r²SCAN run on Sr₂Ag₂ZrSe₄S (space group Cm, No. 8) finished: mean atomic volume = 25 Å³/atom
r²SCAN+rVV10 run on AlGa₅Te₆ (space group Cm, No. 8) finished: mean atomic volume = 31 Å³/atom